{"compound": "B4AlSb3As2", "space_group": "Imm2, orthorhombic", "system": "+2.25% uniaxial strain along [001]", "method": "r²SCAN", "lattice constant a [Å]": 3.654, "lattice constant b [Å]": 18.86, "lattice constant c [Å]": 5.318, "density [g/cm³]": 5.305, "mean distance to the nearest neighbour [Å]": 2.212, "shortest distance from As to its first shell of neighbours [Å]": 2.103}
{"compound": "Hf2NbCN2", "space_group": "I4mm, tetragonal", "method": "HSE", "calculated band gap [eV]": 0.00}
{"compound": "Ti3GaN2", "space_group": "P63/mmc, hexagonal", "method": "r2SCAN+D3(BJ)", "formation energy [eV/atom]": -1.59}
{"compound": "Mg2CdSe3", "space_group": "Cmc21, orthorhombic", "method": "r²SCAN", "volume [Å³/atom]": 27.1}
{"compound": "RbAu2PSe4", "space_group": "I222", "method": "HISS+SOC", "calculated band gap [eV]": 2.40}
{"compound": "Sr2Sc2O5", "space_group": "C2/m, monoclinic", "method": "HSE", "lowest optical phonon at the zone centre (negative if imaginary) [cm⁻¹]": 104.8}
{"compound": "WTi", "space_group": "Fd-3m, cubic", "method": "r²SCAN", "phonon-limited resistivity at 300 K [μΩ cm]": 21.3}
{"compound": "Y6Al5InO18", "space_group": "Cm, monoclinic", "method": "r²SCAN", "mean distance from In to its 5 nearest neighbours [Å]": 2.137, "mean distance from Al to its 5 nearest neighbours [Å]": 1.911}
{"compound": "MgSrNF", "space_group": "R3m, rhombohedral", "method": "HSEsol", "calculated smallest direct gap [eV]": 2.333}
{"compound": "CaCu", "space_group": "Pm-3m, cubic", "method": "r²SCAN", "volume [Å³/atom]": 22.0}
{"compound": "MgHf2C", "space_group": "R3m", "method": "optB88-vdW", "formation energy [eV/atom]": -0.52}
{"compound": "MgZnCuInS4", "space_group": "I-4, tetragonal", "method": "MACE-MPA-0 (machine-learned potential)", "volume [Å³/atom]": 21.8}
{"compound": "Sr3Al", "space_group": "P4/mmm", "method": "PET-OMAD-S (machine-learned potential)", "formation energy [eV/atom]": -0.05}
{"compound": "Ga5AlPAs5", "space_group": "P3m1, trigonal", "method": "GGA-PBEsol", "lowest optical phonon at the zone centre (negative if imaginary) [cm⁻¹]": 37.65, "mean lattice thermal conductivity at 300 K [W/(m K)]": 27.99, "lattice thermal conductivity across the c axis at 300 K [W/(m K)]": 31.36, "mean lattice thermal conductivity at 300 K with a single isotope of each element [W/(m K)]": 28.42}
{"compound": "Hg7S2Se3Te2", "space_group": "R3m", "method": "HSE12s", "calculated band gap [eV]": 0.00}
{"compound": "YHfN2", "space_group": "R-3m", "method": "SCAN+rVV10", "density of states within about 0.2 eV of the Fermi level [states/eV per atom]": 0.211, "mean Fermi velocity [10⁵ m/s]": 9.182}
{"compound": "AgBC4N4", "space_group": "P-43m", "system": "-3% uniaxial strain along [001], other dimensions held", "method": "HISS", "calculated band gap [eV]": 6.57}
{"compound": "AgMgAsS4", "space_group": "I-4", "method": "GGA-PBEsol", "elastic Debye temperature [K]": 261.4}
{"compound": "Mn4BC", "space_group": "I422, tetragonal", "method": "r²SCAN", "density [g/cm³]": 7.995, "mean distance to the nearest neighbour [Å]": 2.101, "mean distance from B to its 10 nearest neighbours [Å]": 2.108, "mean distance from C to its 10 nearest neighbours [Å]": 2.108}
{"compound": "LaYPd2Ga2", "space_group": "P-3m1, trigonal", "method": "HSE", "remark": "doubtful: it includes the strain energy of another functional's geometry", "formation energy [eV/atom]": -0.97}
{"compound": "GaIn2Sb3", "space_group": "P3m1", "method": "PET-OMAD-S (machine-learned potential)", "shear modulus (Hill average) [GPa]": 21.73, "Young's modulus (Hill average) [GPa]": 55.87, "elastic constant C11 [GPa]": 75.73, "elastic constant C12 [GPa]": 28.42, "elastic constant C13 [GPa]": 24.74, "elastic constant C33 [GPa]": 83.04}
{"compound": "Ti2Se", "space_group": "P63/mmc", "method": "GGA-PBEsol", "remark": "without LO-TO splitting", "highest zone-center phonon frequency [cm-1]": 330}
{"compound": "ordered AlP0.25As0.75", "space_group": "Pmm2, orthorhombic", "system": "-1.5% uniaxial strain along [001]", "method": "LDA", "energy relative to the unstrained cell [meV/atom]": 1.164, "uniaxial stress, positive in tension [GPa]": -1.107}
{"compound": "Ba3SiO5", "space_group": "P-43m", "method": "TM", "remark": "doubtful", "hole mass (harmonic mean over directions) [m_e]": 1.038}
{"compound": "TiAgIn", "space_group": "P63/mmc, hexagonal", "method": "PET-OMat-S (machine-learned potential)", "remark": "without LO-TO splitting", "highest zone-center phonon frequency [cm-1]": 185}
{"compound": "Al4N3P", "space_group": "P3m1", "method": "GGA-PBEsol", "elastic Debye temperature [K]": 711.4}
{"compound": "V2Ni5Pd", "space_group": "I4/mmm, tetragonal", "method": "LDA", "calculated band gap [eV]": 0.00}
{"compound": "Freon 13 (CClF3)", "space_group": "Cmc21, orthorhombic", "method": "rVV10", "lowest optical phonon at the zone centre (negative if imaginary) [cm⁻¹]": 31.26}
{"compound": "SrRu2BGe2", "space_group": "P4/mmm, tetragonal", "method": "HSE", "calculated band gap [eV]": 0.00}
{"compound": "KLaSrF6", "space_group": "P3", "method": "GGA-PBEsol", "calculated band gap [eV]": 6.59}
{"compound": "CsAuZnTeSe", "space_group": "C2/m, monoclinic", "method": "r2SCAN+D4", "calculated band gap [eV]": 2.04}
{"compound": "La2CuNi2", "space_group": "Immm, orthorhombic", "method": "PET-OMat-S (machine-learned potential)", "volume [Å³/atom]": 19.8}